HSE06+rVV10 on r2SCAN+rVV10 geometries gives one Co atom on free-standing monolayer h-BN with a single B vacancy, at 2% biaxial tension (remark: the same calculation in r2SCAN+rVV10 missed its lab check) an adsorption energy at the most stable site, relative to the isolated atom (positive = bound) of 7.91 eV, a transition-state energy relative to the isolated atom, for passage through the sheet of -7.78 eV, an energy at the most stable site relative to an adatom on the pristine sheet of -7.59 eV and an energy of the penetration transition state referenced to the adatom on the pristine sheet of -7.46 eV.
r2SCAN+rVV10 on rev-vdW-DF2 geometries gives Au adatom on a free-standing 1H-NbS2 monolayer containing a single top-layer S vacancy (remark: this method missed its lab check; noisy, as this method makes the sheet falsely magnetic) an adsorption energy at the most stable site, relative to the isolated atom (positive = bound) of 3.86 eV, a transition-state energy relative to the isolated atom, for passage through the sheet of -0.40 eV, an energy at the most stable site relative to an adatom on the pristine sheet of -1.98 eV and an energy of the penetration transition state referenced to the adatom on the pristine sheet of 1.47 eV.
RPBE on r2SCAN+rVV10 geometries predicts that one Zr atom on free-standing monolayer h-BN with a four-atom hole (one N and its three neighbours) whose 6 rim atoms are replaced by O (remark: the same calculation in r2SCAN+rVV10 missed its lab check) has an adsorption energy at the most stable site, relative to the isolated atom (positive = bound) of 0.72 eV and an energy at the most stable site relative to an adatom on the pristine sheet of -0.26 eV.
PBEsol on rescaled r2SCAN geometries gives the Ti_Ru–Ti_Ru defect pair in Ru in P63/mmc, No. 194 (cell with 96 lattice sites, actual separation 3.76 Å, nominal site separation 3.79 Å, 4 mutual host neighbours) (remark: the same calculation in r2SCAN missed its lab check on indium's pairs in Cu and Ag) a binding energy Eb (positive values indicate an attractive interaction) of -0.048 eV.